Crystal  Space group  Theory  Remark  Formation energy [eV per atom]
Ba1 O6 Pb1 Zr2  #123  SCAN  doubtful: it includes the strain energy of another functional's geometry  -3.18
T2-Mo5B2Si  -  r2SCAN  -  -0.42
Mg6 S1 Se5  #156  vdW-DF-cx  -  -1.35
Eu1 Se4 Si1 Zn1  #40  LDA  -  -0.95